Compound & Symmetry & Functional & Theoretical minimum vertical gap between the valence and conduction bands [eV] & Theoretical density [g cm⁻³] & Decomposition energy (negative if stable) [meV atom⁻¹] \\
\hline
InAlS3 & Cc & HSE06+D3 & 3.02 & 3.48 & 63 \\